DFT results

| Crystal | Symmetry | Case | Method | Remark | Result |
|---|---|---|---|---|---|
| HfO2 | Pca21 | C on O's site next to Y on Hf's site, charge 0, spin 1/2, on the O site with 4 Hf at a mean 2.18 Å, about C1 symmetry, nucleus: Hf with 7 O at 1.99 to 2.26 Å, 4.54 Å from the atom with the most spin | HSE | the electron may be partly the host's own | site spin magnetisation (Voronoi-cell integration) 0.004 electrons; integrated d spin density inside the atomic PAW sphere 0.004 electrons |
| 4H-SiC | - | gallium-oxygen pair (Ga(Si)–O(C)), 4H polytype, charge 0, spin 1/2, on the hexagonal site of Si and the quasi-cubic site of C, about C1 symmetry, nucleus: Si with 3 C at 1.85 Å, with the most spin | r²SCAN on HSE06 geometries | - | site spin magnetisation (Voronoi-cell integration) 0.387 electrons |